Calculated properties

* disordered RuO2 layer on Ru(0001), with 3.8 OH per nm² (a model of ruthenium's native oxide), dimethylbis(methylcyclopentadienyl)hafnium adsorbed, 1.57 nm² cell: transition-state theory on r2SCAN+rVV10 (remark: not checked against measurements; one patch of a glass that a learned potential made) E$_{a}$(molecular desorption, 250 °C) in the Arrhenius rate law 1.38 eV, log10 of the prefactor of molecular desorption in s⁻¹ at 250 °C 19.6, log10 of the first-order rate constant for molecular desorption in s⁻¹ at 150 °C 3.1, log10 of the first-order rate constant for molecular desorption in s⁻¹ at 250 °C 6.3, log10 of the first-order rate constant for molecular desorption in s⁻¹ at 350 °C 8.4, log10 of the first-order rate constant for molecular desorption in s⁻¹ at 450 °C 9.9
* amorphous WO$_{3}$ with 4.1 OH·nm⁻² representing the native oxide on tungsten, following the surface reaction O-H* + MoOF$_{4}$ → O-MoOF$_{3}$* + HF, H2 adsorbed, A = 1.46 nm² per cell: transition-state theory on rev-vdW-DF2//r2SCAN+rVV10 (remark: not checked against measurements; one patch of a glass that a learned potential made; the precursor's own reaction is doubtful) E$_{a}$(molecular desorption, 250 °C) in the Arrhenius rate law 0.08 eV, log10 of the first-order rate constant for molecular desorption in s⁻¹ at 150 °C 11.5, log10 of the first-order rate constant for molecular desorption in s⁻¹ at 250 °C 11.7, log10 of the first-order rate constant for molecular desorption in s⁻¹ at 350 °C 11.8, log10 of the first-order rate constant for molecular desorption in s⁻¹ at 450 °C 11.8
* Co native oxide surface model: wurtzite CoO(0001), 5.7 OH/nm², all bridging, Hf(NO3)4 adsorbed, A = 1.40 nm² per cell: transition-state theory on HSE06-D3(BJ)//r2SCAN+rVV10 (remark: not checked against measurements; includes a rearrangement of the surface; the adsorbed molecule has a nearly broken bond) E$_{a}$(molecular desorption, 250 °C) in the Arrhenius rate law 2.68 eV, log10 of the first-order rate constant for molecular desorption in s⁻¹ at 150 °C -13.6, log10 of the first-order rate constant for molecular desorption in s⁻¹ at 250 °C -7.5, log10 of the first-order rate constant for molecular desorption in s⁻¹ at 350 °C -3.4, log10 of the first-order rate constant for molecular desorption in s⁻¹ at 450 °C -0.4
* hydroxylated rutile SnO$_{2}$(110) (4.7 terminal and 4.7 bridging OH per nm²), MoCl5 adsorbed, A = 1.29 nm² per cell: transition-state theory on r2SCAN+rVV10 (remark: not checked against measurements; includes a surface proton's move; sensitive to the slab's thickness) E$_{a}$(molecular desorption, 250 °C) in the Arrhenius rate law 1.95 eV, log10 of the prefactor of molecular desorption in s⁻¹ at 250 °C 18.0, log10 of the first-order rate constant for molecular desorption in s⁻¹ at 150 °C -5.3, log10 of the first-order rate constant for molecular desorption in s⁻¹ at 250 °C -0.8, log10 of the first-order rate constant for molecular desorption in s⁻¹ at 350 °C 2.2, log10 of the first-order rate constant for molecular desorption in s⁻¹ at 450 °C 4.3
* clean (111) surface of iridium, tricarbonyl(trimethylenemethane)ruthenium adsorbed on a full inhibitor layer of aniline (bound by aniline → aniline*; 1.3 per nm²), less one molecule per cell,, A = 1.59 nm² per cell: transition-state theory on rev-vdW-DF2//r2SCAN+rVV10 (remark: not checked against measurements; with estimated vibrations) E$_{a}$(molecular desorption, 250 °C) in the Arrhenius rate law 2.86 eV, log10 of the first-order rate constant for molecular desorption in s⁻¹ at 150 °C -15.2, log10 of the first-order rate constant for molecular desorption in s⁻¹ at 250 °C -8.7, log10 of the first-order rate constant for molecular desorption in s⁻¹ at 350 °C -4.3
* amorphous HfO$_{2}$ surface with an OH density of 6.7 nm⁻², tetrakis(dimethylamido)hafnium adsorbed on a full inhibitor layer of dichlorodimethylsilane (bound by SiMe2Cl2 + H* → SiC2H6Cl* + HCl; 3.3 per nm²), less one molecule per cell,, A = 1.19 nm² per cell: transition-state theory on HSE06-D3(BJ)//r2SCAN+rVV10 (remark: not checked against measurements; one patch of a glass that a learned potential made; with estimated vibrations) E$_{a}$(molecular desorption, 250 °C) in the Arrhenius rate law 0.76 eV, log10 of the first-order rate constant for molecular desorption in s⁻¹ at 150 °C 10.0, log10 of the first-order rate constant for molecular desorption in s⁻¹ at 250 °C 11.8, log10 of the first-order rate constant for molecular desorption in s⁻¹ at 350 °C 12.9
* amorphous SiO2 with 4.1 OH per nm², HfCl4 adsorbed on a full inhibitor layer of benzoic acid (bound by PhCOOH + OH* → C7H5O2* + H2O; 3.4 per nm²), less one molecule per cell,, 1.45 nm² cell: transition-state theory on r2SCAN+rVV10 (remark: not checked against measurements; one patch of a glass that a learned potential made; the slab has a lower form; with estimated vibrations) E$_{a}$(molecular desorption, 250 °C) in the Arrhenius rate law 1.58 eV, log10 of the prefactor of molecular desorption in s⁻¹ at 250 °C 18.3, log10 of the first-order rate constant for molecular desorption in s⁻¹ at 150 °C -0.5, log10 of the first-order rate constant for molecular desorption in s⁻¹ at 250 °C 3.1, log10 of the first-order rate constant for molecular desorption in s⁻¹ at 350 °C 5.5
* pristine TiN(100), tricarbonyl(trimethylenemethane)ruthenium adsorbed on a full inhibitor layer of 1,3-dimethylimidazol-2-ylidene (bound by IMe → C5H7N2* + ½ H2; 3.4 per nm²), A = 1.78 nm² per cell: transition-state theory on rev-vdW-DF2//r2SCAN+rVV10 (remark: not checked against measurements; its electronic state is in doubt; with estimated vibrations) E$_{a}$(molecular desorption, 250 °C) in the Arrhenius rate law 0.48 eV, log10 of the first-order rate constant for molecular desorption in s⁻¹ at 150 °C 11.9, log10 of the first-order rate constant for molecular desorption in s⁻¹ at 250 °C 13.0